crystal  symmetry  system  theory  remark  result
cubic GaAs  F$\bar{4}$3m, No. 216  Ga-site Si at a perfect 60° dislocation with Ga core, Burgers vector 1/2⟨110⟩, line along ⟨110⟩, glide plane (111), core structure: glide set, with a 5/7 ring and a single period, one defect per 16.0 Å of line  r²SCAN  not checked against measurements; includes the potential of a charged line, which depends on the cell  (+1/-1) transition level above the bulk valence band maximum for the defect at the dislocation core 0.44 eV
Ge  Fd-3m  Ag on Ge's site at the perfect screw dislocation, Burgers vector 1/2⟨110⟩, line along ⟨110⟩, core structure: glide set, reconstructed with a double period, one defect per 16.1 Å of line  r²SCAN  not checked against measurements  (0/-1) transition level above the bulk valence band maximum for the defect at the dislocation core 0.12 eV; charge transition level ε(+1/0) in the bulk, relative to the VBM 0.04 eV; charge transition level ε(0/-1) in the bulk, relative to the VBM 0.13 eV
hexagonal ZnO  P6$_{3}$mc, No. 186  N_O at the perfect basal screw dislocation, Burgers vector 1/3⟨11-20⟩, line along ⟨11-20⟩, core structure: shuffle set, in the middle of a six-membered ring, one defect per 12.9 Å of line  r²SCAN  not checked against measurements  (0/-1) transition level above the bulk valence band maximum for the defect at the dislocation core 0.96 eV; charge transition level ε(0/-1) in the bulk, relative to the VBM 0.64 eV
AlN  P63mc  Cd on Al's site at the threading mixed (a+c) dislocation, Burgers vector 1/3⟨11-23⟩, line along [0001], glide plane (1-100), lowest core structure found, one defect per 10.0 Å of line  r²SCAN  not checked against measurements  (0/-1) transition level above the bulk valence band maximum for the defect at the dislocation core 1.43 eV; charge transition level ε(0/-1) in the bulk, relative to the VBM 0.66 eV
cubic SiC  F$\bar{4}$3m, No. 216  Sc substituting for Si at the Si-core Lomer edge dislocation, Burgers vector 1/2⟨110⟩, line along ⟨110⟩, glide plane (001), core structure: 5/7 ring, one defect per 12.3 Å of line  r²SCAN  not checked against measurements; the crystal between the cell's cores is strongly sheared  charge transition level ε(0/-1) in the bulk, relative to the VBM 0.31 eV
CdTe  F-43m  Sn on Cd's site at the Te core of the 30° Shockley partial, Burgers vector 1/6⟨112⟩, line along ⟨110⟩, glide plane (111), lowest core structure found, one defect per 18.5 Å of line  HSE06 on r²SCAN geometries  not checked against measurements; includes the potential of a charged line, which depends on the cell  (+2/+1) transition level above the bulk valence band maximum for the defect at the dislocation core 1.06 eV; (+1/0) transition level above the bulk valence band maximum for the defect at the dislocation core 1.17 eV